First-principles data

HSE predicts that the Ti_Ge defect in α-GeTe in No. 160 (remark: spin-orbit coupling matters here, and is left out; less sure for a partly filled d or f shell; this method missed its lab check) has a (1+/0) defect level above the top of the valence band of 0.20 eV and a (1+/0) defect level below the bottom of the conduction band of 0.53 eV.
r²SCAN with HSE06 band edges + a polaron self-interaction correction predicts that the B_Al defect in Y3Al5O12 garnet (at the 24d position, 4 × O at ⟨d⟩ = 1.77 Å) (remark: a charge may not be stable; the host's gap may be too narrow; the carriers probably lie mostly on the host's atoms) has a (1+/0) defect level above the top of the valence band of 1.47 eV and a (1+/0) defect level below the bottom of the conduction band of 4.79 eV.